Computed values

With DFT (r2SCAN), we obtain for W₂O₃(PO₄)₂ [No. 62] an upper limit of the phonon spectrum of 1254 cm-1, an average phonon frequency ⟨ω⟩ of 491 cm-1, a Debye temperature Θ_D based on the mean phonon frequency ⟨ω⟩ of 942 K, a maximum phonon gap width Δω_max of 102 cm-1, a vibrational zero-point energy of 91.4 meV per atom and a c_v at 298 K of 0.403 J g⁻¹ K⁻¹.

Calculations on Rb₂Sn(IO₃)₆ [No. 148] (at a temperature of 300 K) with DFT (r2SCAN) yield a median mean free path of heat-carrying phonons of 16 nm, a median v_g (heat carriers) of 1.9 km/s and a median relaxation time τ of the heat carriers of 7.4 ps.

Calculations on CaGa2O4 [P21/c] with DFT (r2SCAN) yield an enthalpy of formation of -2.46 eV atom⁻¹.

Calculations on p-type carriers in t-zirconium(IV) oxide with PBEsol on HSE06 bands with spin–orbit coupling (remark: The mobility isn't shown to be converged with the carriers' mesh of wavevectors; At their thermal speed the carriers would travel less than 0.5 nm between collisions, so transport in bands, which the calculation assumes, doesn't hold) yield an a-axis conductivity mass at room temperature of 3.7 mₑ and a conductivity effective mass along the c axis at room temperature of 1.0 mₑ.